Simulation summary

WC gives neutral interstitial Cu (Cu_i) in 6H-SiC (supercell of 48 atoms, under silicon-rich conditions) (remark: doubtful: it includes the strain energy of another functional's geometry) a defect formation energy of 5.57 eV.